r2SCAN run on GaAs:Sn (F-43m, N_Sn = 3.4×10²⁰ cm⁻³, 1.56% of As sites), periodic doping, neutral charge state, lattice vectors held at pristine r2SCAN values, -43m symmetry at the dopant (remark: not checked against measurements) finished: mean nearest-neighbor distance of Sn = 2.551 Å, displacement of Sn from the lattice site = 0.00 Å, mean nearest-neighbor distance of the replaced atom in the undoped host = 2.454 Å